DFT results

According to r2SCAN, a (100)-oriented surface of KLaHf2O6 (#121) (11.4 Å film) has a surface energy of 1.3 J/m².

According to PET-OMat-S (machine-learned potential), a (110)-oriented surface of rock-salt zirconium mononitride (#225) (11.4 Å film) has a surface energy of 2.3 J/m².

According to SevenNet-l3i5 (machine-learned potential), a (001)-oriented surface of fcc cobalt (8.7 Å film) has a surface energy of 2.2 J/m². Experiment gives Co (Fm-3m) a mean surface energy of 1.95 J/m² (solid at melting point).

At the revPBE level, a (110)-oriented surface of rock-salt lead(II) telluride (#225) (11.4 Å film) (remark: doubtful: it includes the strain energy of another functional's geometry) shows a surface energy of 0.3 J/m².

According to SevenNet-0 (machine-learned potential), the (11-20) surface of MoP (P-6m2) (9.7 Å film) has a surface energy of 1.5 J/m².

At the PBEsol level, the (100) surface of FeSbAs (Pmn21) (4.5 Å film) (remark: doubtful) shows a surface energy of 1.3 J/m².

At the LDA level, a (11-20)-oriented surface of CuPt-ordered GaAlAs2 (10.1 Å film) (remark: doubtful: it includes the strain energy of another functional's geometry) shows a surface energy of 0.9 J/m².

According to PBE, a (010)-oriented surface of HZO (#11) (3.6 Å film) has a surface energy of 0.8 J/m².

At the PBEsol level, a (10-10)-oriented surface of TiNbAlC (#164) (5.3 Å film) shows a surface energy of 2.8 J/m².

According to PBE, a (100)-oriented surface of CeFeSi (#129) (6.1 Å film) has a surface energy of 1.4 J/m².

According to MACE-MPA-0 (machine-learned potential), a (100)-oriented surface of TiPdSi2 (#31) (7.8 Å film) has a surface energy of 1.3 J/m².

At the r2SCAN level, a (10-10)-oriented surface of beta-diniobium nitride (4.6 Å film) (remark: doubtful: it includes the strain energy of another functional's geometry) shows a surface energy of 2.8 J/m².